Computed values

According to SevenNet-0 (machine-learned potential), the (010) surface of PbSi2Ge3 [Imm2] (12.2 Å film) has an E_surf of 0.7 J/m^2.
At the PET-MAD-S 1.6 (machine-learned potential) level, the (001) surface of Ca3In2As4 [Pnnm] (4.3 Å film) shows an E_surf of 0.8 J/m^2.
At the DFT (r2SCAN) level, the (11-20) surface of In3Al2AsSb4 [R3m] (8.9 Å film) (remark: doubtful: it includes the strain energy of another functional's geometry) shows an E_surf of 0.4 J/m^2.
At the DFT-PBE level, the (11-20) surface of indium bismuthide (InBi) [P63/mmc] (8.7 Å film) shows an E_surf of 0.2 J/m^2.